First-principles data

rVV10 run on 2H-NbS2 [P63/mmc], +3% uniaxial strain along [11-20] finished: lowest q = 0 optical phonon frequency ν_opt (minus sign if imaginary) = 32.31 1/cm
DFT (PBEsol) run on LiNbO3-type zinc metatitanate finished: lowest q = 0 optical phonon frequency ν_opt (minus sign if imaginary) = 122.5 1/cm, average high-frequency dielectric constant = 6.165, orientationally averaged refractive index in the long-wavelength limit = 2.483, birefringence (ne − no) = -0.148
DFT (PBEsol) run on cubic RbRaF6 [Pm-3], uniaxial [001] strain of +2%, laterally clamped finished: lowest q = 0 optical phonon frequency ν_opt (minus sign if imaginary) = 62.98 1/cm
DFT (r2SCAN) run on orthorhombic BeCd4Se3Te2 [Imm2], at the lattice parameters of BeZn4Se3Te2 finished: lowest q = 0 optical phonon frequency ν_opt (minus sign if imaginary) = -39.71 1/cm, average high-frequency dielectric constant = 6.904, orientationally averaged refractive index in the long-wavelength limit = 2.627